unpassivated (111)-oriented CoSi<sub>2</sub> with a terminal Si-Co-Si trilayer, reaction MoCl5 → MoCl4* + Cl* at a full inhibitor layer of aniline (bound by aniline → C6H6N* + H*; 3.6 per nm²), A = 1.10 nm² per cell; r²SCAN+rVV10 (remark: an unconfirmed saddle); transition-state Mo–Cl distance (reacting atoms): 2.66 angstrom; transition-state Mo–Si distance (reacting atoms): 2.96 angstrom; transition-state Cl–Si distance (reacting atoms): 2.60 angstrom
Mo(110) surface covered by half a monolayer of oxygen on triply coordinated sites in a (2×1) pattern, reaction MoO2Cl2 → MoO2Cl* + Cl* at a full inhibitor layer of (dimethylamino)trimethylsilane (bound by SiMe3(NMe2) → SiC3H9* + C2H6N*; 1.1 per nm²), less one molecule per cell,, A = 1.82 nm² per cell; r²SCAN+rVV10 (remark: an unconfirmed saddle); shorter reacting Mo–Cl bond distance at the saddle point: 2.55 angstrom; longer reacting Mo-Cl distance at the transition state: 2.60 angstrom; transition-state Mo–Mo distance between the reacting atoms: 2.86 angstrom